First-principles data

TlGaSeTe [P4mm], at 8 GPa / PET-OMAD-S (machine-learned potential) / volume: 21.6 Å³ per atom